First-principles data

Calculations on MgCd2C3N6 (C2/m) with DFT-PBEsol yield a volume of 12 Å³ per atom.

With DFT-r2SCAN, we obtain for the Ca$_2$PI(11$\bar{2}$0) surface (#166) (t$_{film}$ = 17.2 Å) a surface energy of 0.8 J/m².